Calculated properties

tetragonal hafnium germanate (#125) by r2SCAN (remark: doubtful: the cell and its end members may not have kept one structure) -> formation energy referenced to the Pbcn phases of GeO₂ and HfO₂ 10.30 meV/atom